LAK gives CsCdBrCl2 (P4/mmm) (remark: doubtful: the cell and its end members may not have kept one structure) an alloy formation enthalpy from the Pm3̄m parent compounds CsCdCl₃ and CsCdBr₃ of 6.051 meV atom⁻¹.